cubic NdIrTe (space group F-43m, cubic) by r2SCAN+rVV10 (remark: 4f moments left out) -> net magnetization 0.00 μB/atom
orthorhombic Cs3AuSi4 (space group Pmmn, orthorhombic) by r2SCAN -> net magnetization 0.00 μB/atom
monoclinic BaCaYInTe4 (space group P2/m, monoclinic) by r2SCAN -> net magnetization 0.00 μB/atom
tetragonal lanthanum chromate(V) (space group I4_1/amd, tetragonal) by r2SCAN+U -> net magnetization 0.00 μB/atom
trigonal ZrTeSe (space group P3m1, trigonal) by r2SCAN+D4 -> net magnetization 0.00 μB/atom
tetragonal cadmium indium sulfide (space group P-42m, tetragonal) by r2SCAN -> net magnetization 0.00 μB/atom
rhombohedral ordered HfTe0.75Se1.25 (space group R3m, rhombohedral) by r2SCAN -> net magnetization 0.00 μB/atom
Pb2TiSnO6 (space group P4mm) by r2SCAN -> net magnetization 0.00 μB/atom
CrZr6I12 (space group R-3) by r2SCAN -> net magnetization 0.00 μB/atom
orthorhombic Ta2BBi (space group Cmcm, orthorhombic) by r2SCAN -> net magnetization 0.00 μB/atom
rhombohedral bismuth orthoborate (space group R-3c, rhombohedral) by HSE06 -> net magnetization 0.00 μB/atom
tetragonal Cs8ZnIn10 (space group P4/nnc, tetragonal) by r2SCAN -> net magnetization 0.00 μB/atom
trigonal Ti2Mo9Tc (space group P-3m1, trigonal) by r2SCAN -> net magnetization 0.00 μB/atom
Zr5C4Cl2 (space group P-3m1) by r2SCAN -> net magnetization 0.00 μB/atom
trigonal K6O2Se (space group P-31m, trigonal) by r2SCAN+rVV10 -> net magnetization 0.00 μB/atom
In3Ir5S12 (space group C2/c) by r2SCAN+rVV10 -> net magnetization 0.00 μB/atom